DFT results

Y3Mg3NiPt2 (P-62m) was studied in DFT (r2SCAN), where its Y 4d orbital occupancy per atom equals 2.2, its yttrium 4d band centre (filled states only, Fermi level at zero) equals -2.37 eV, its Ni 3d orbital occupancy per atom equals 9.1, its nickel 3d band centre (filled states only, Fermi level at zero) equals -1.67 eV, its Pt 5d orbital occupancy per atom equals 9.1 and its platinum 5d band centre (filled states only, Fermi level at zero) equals -3.60 eV.
Within r2SCAN+rVV10, C8H8AgF3N4O3S (P-1) is found to have a computed Eg (direct) of 2.57 eV.